Calculated properties

In-Ga-O in the amorphous phase (In:Ga at. ratio 1:1), O atom (bonded to 4 In; 2.56 Å from the defect) at an O vacancy with one H 3.2 Å away (charge -1; as H on metal; the missing O was bonded to 1 In and 2 Ga; the metals nearest to the vacant site are In at 1.7 Å, Ga at 1.7 Å, Ga at 2.2 Å, Ga at 2.6 Å and Ga at 3.5 Å) by r2SCAN meta-GGA (remark: not checked against measurements; a learned potential made the glass; metals trap two of the electrons, and in HSE06 such forms are almost never as stable as charge +1; includes a lasting rearrangement of the glass; without the cell's charged background, about 0.2 eV higher per unit of positive charge; with the core hole its sign may differ) => initial-state chemical shift of the O 1s binding energy from its mean in the defect-free film -0.35 eV, initial-state O 1s core-level shift (CLS) from the same atom's binding energy in the pristine structure -0.13 eV
In-Zn-O in the amorphous phase (In:Zn at. ratio 1:5), O atom (bonded to 1 In and 3 Zn; 3.80 Å from the defect) at an O vacancy (charge 0; the missing O was bonded to 2 In and 2 Zn; nearest metals In at 1.7 Å, Zn at 1.9 Å, Zn at 2.1 Å, In at 2.9 Å and Zn at 3.2 Å) by r2SCAN meta-GGA (remark: not checked against measurements; a learned potential made the glass; it may ionize in a larger cell; with the core hole its sign may differ) => initial-state chemical shift of the O 1s binding energy from its mean in the defect-free film -0.08 eV, initial-state O 1s core-level shift (CLS) from the same atom's binding energy in the pristine structure -0.17 eV
Ga-Zn-O in the amorphous phase (Ga:Zn at. ratio 5:1), O atom (bonded to 2 Ga and 1 Zn; 2.79 Å from the defect) at an O vacancy (charge +2; the missing O was bonded to 2 Ga and 1 Zn; nearest metals Zn at 2.1 Å, Ga at 2.4 Å, Ga at 2.6 Å, Ga at 2.9 Å and Ga at 3.2 Å) by r2SCAN meta-GGA (remark: not checked against measurements; a learned potential made the glass; without the cell's charged background, about 0.2 eV higher per unit of positive charge; with the core hole its sign may differ) => initial-state chemical shift of the O 1s binding energy from its mean in the defect-free film 0.35 eV, initial-state O 1s core-level shift (CLS) from the same atom's binding energy in the pristine structure 0.29 eV
In-Zn-O in the amorphous phase (In:Zn at. ratio 2:1), O atom (bonded to 4 In and 1 Zn; to 3 In and 1 Zn without the defect; 3.93 Å from the defect) at interstitial H (charge -1; as a hydroxyl; nearest metals In at 2.6 Å, In at 2.8 Å, In at 2.8 Å, In at 2.8 Å and In at 3.2 Å) by r2SCAN meta-GGA (remark: not checked against measurements; a learned potential made the glass; it may ionize in a larger cell; metals trap two of the electrons, and in HSE06 such forms are almost never as stable as charge +1; includes a lasting rearrangement of the glass; without the cell's charged background, about 0.2 eV higher per unit of positive charge; with the core hole its sign may differ) => initial-state chemical shift of the O 1s binding energy from its mean in the defect-free film 0.28 eV, initial-state O 1s core-level shift (CLS) from the same atom's binding energy in the pristine structure 0.28 eV